formula, space group, case, functional, remark, emission width at 0 K (electron capture at charge 0) [eV], emission width at 0 K (hole capture at charge -1) [eV]
quartz (silicon(IV) oxide), "P3221, No. 154", "substitutional Fe impurity at the Si site, total magnetic moment 4 μB for q = 0 and 5 μB for q = -1, metastable configuration at q = -1", HSE, such values missed their lab check, 0.65, 0.58